First-principles data

SCAN predicts that Zr2HfMg (space group No. 25) (at 8 GPa) has a mean density of states in a window of roughly ±0.2 eV centred on E_F of 0.990 states/eV per atom and an average Fermi velocity of 2.283 10⁵ m/s.
WC predicts that Al2NiCo (space group No. 10) (+0.75% biaxial strain in the (010) plane) has a mean density of states in a window of roughly ±0.2 eV centred on E_F of 0.710 states/eV per atom, an average Fermi velocity of 3.366 10⁵ m/s, a spin polarization around the Fermi energy of -34.28 % and a maximum spin magnetic moment on a single atom of 0.666 μB.
GGA-PBEsol gives Ta2Ti (space group No. 227) (on the lattice of HfTa2) a mean density of states in a window of roughly ±0.2 eV centred on E_F of 1.944 states/eV per atom, a spin polarization around the Fermi energy of -34.06 % and a maximum spin magnetic moment on a single atom of 0.554 μB.
GGA-PBE predicts that NbTaTi2N4 (space group No. 10) (at 12 GPa) has a mean density of states in a window of roughly ±0.2 eV centred on E_F of 0.418 states/eV per atom.
LAK predicts that purple plague (AuAl2) (space group Fm-3m) (-1% uniaxial strain along [111]) has a mean density of states in a window of roughly ±0.2 eV centred on E_F of 0.294 states/eV per atom, an average Fermi velocity of 11.21 10⁵ m/s, an energy relative to the unstrained structure of 0.908 meV per atom and a uniaxial stress (+ tensile, − compressive) of -1.555 GPa.
GFN1-xTB (tight binding) gives a 2D sheet of MoNbS4 (+1.5% uniaxial strain in its plane, at right angles to a shortest lattice vector, other dimensions held) a mean density of states in a window of roughly ±0.2 eV centred on E_F of 0.854 states/eV per atom, an energy relative to the unstrained structure of 1.755 meV per atom and a 2D uniaxial stress σ (positive in tension) of 1.040 N/m.
GGA-PBE gives vanadium trioxide (space group No. 166) (+1.6% biaxial strain in the (0001) plane, other dimensions held) a mean density of states in a window of roughly ±0.2 eV centred on E_F of 0.448 states/eV per atom.
vdW-DF2 predicts that ordered CdS0.5Se0.5 (space group No. 123) (remark: doubtful) has a mean density of states in a window of roughly ±0.2 eV centred on E_F of 0.102 states/eV per atom.